Simulation summary

Ti2FeIr [P4/mmm], neutral Fe-on-Ti antisite, 32-atom cell | DFT-PBEsol | mean outward shift of the defect site's first shell of neighbours -0.015 Å | largest shift of a host atom 0.094 Å
GaLaOSe2 [Pca21], neutral oxygen monovacancy, 40-atom cell | DFT (r2SCAN) | mean outward shift of the defect site's first shell of neighbours 0.204 Å | largest shift of a host atom 0.636 Å